crystal  symmetry  theory  elastic Debye temperature [K]
Al1 Au3 Cu1 Ga3 Zr4  R3m  DFT (r2SCAN)  316.1
indium manganese gallium fluoride InMnGaF6  P312  DFT-PBEsol  224.3